Computed values

r2SCAN meta-GGA gives orthorhombic CoMoP (0 1 3) (Pnma) a work function φ of 4.3 eV.
HSE06 hybrid DFT gives tetragonal Hf3SiO8 (I-42m) an E_f of -3.4 eV per atom.
r2SCAN meta-GGA gives the (11-24) surface of RbZnP (P63/mmc) a VBM depth below vacuum of 3.2 eV.
r2SCAN meta-GGA predicts that epsilon-InNi (20-21) (P6/mmm) (non-spin-polarized) has a work function φ of 4.3 eV.
HSE06 hybrid DFT predicts that trigonal CrYTeO6 (P-31c) has a largest atomic magnetic moment of 2.44 Bohr magnetons, a saturation magnetic polarisation Js of 0.00 T and an energy change from FM to the most stable non-FM ordering of -4 meV per magnetic atom.
r2SCAN meta-GGA gives trigonal Mn2CuF9 (P-3m1) a mass density of 3.51 g/cm3, a formation energy with respect to competing phases of 22 meV/atom, an atomization energy per atom of 4.02 eV per atom and a D(EF) of 0.13 per eV per atom.
vdW-DF3-opt2 predicts that rhombohedral Sr4Te3 (R-3m) has a mass density of 4.35 g/cm3, a formation energy with respect to competing phases of 60 meV/atom and a D(EF) of 0.24 per eV per atom.
r2SCAN meta-GGA gives cubic Ag2Ta3N (P4132) a mass density of 14.37 g/cm3, a formation energy with respect to competing phases of 241 meV/atom, an atomization energy per atom of 6.01 eV per atom and a D(EF) of 0.59 per eV per atom.
r2SCAN meta-GGA predicts that tetragonal AgNiSc2 (P4/mmm) has a B0 of 99 GPa.
the study of adsorption in BEEF-vdW (on RPBE's structures) predicts that pyrite iridium oxide (1 1 1) has a Bayesian error estimate σ for the adsorption energy of hydrogen (BEEF-vdW) of 0.16 eV, a Bayesian error estimate σ for the adsorption energy of sulfur (BEEF-vdW) of 0.18 eV and a BEEF-vdW ensemble uncertainty in the adsorption energy difference between H and S of 0.15 eV.
r2SCAN meta-GGA predicts that orthorhombic CrNb36Si23 (0 1 1) (Pmm2) has an E_surf of 2.2 J/m^2.
r2SCAN meta-GGA predicts that the (211) surface of Co2VGa (Fm-3m) has a work function φ of 4.2 eV.